We ran HSE06 ΔSCF on r²SCAN+rVV10 geometries on a surface Hf atom (bonded to 6 O and H; 1.0 Å below the adsorbate-free surface's top heavy atom) beside reacted Si2H6 (split into H5Si2 (on Hf and O) and H (on Hf)) on bare, unpassivated (001) surface of the monoclinic polymorph of HfO2 (at a coverage of 0.95/nm²) (remark: its lab check passed, but had no case like this; the surface is metastable, as it has a lower form; its calibration, in a metal, may not carry over; other products may be lower; less sure for a transition metal in a compound) and found that its BE(Hf 4f7/2) relative to E_vac of the surface prior to adsorption (single-line experimental calibration) is 21.87 eV.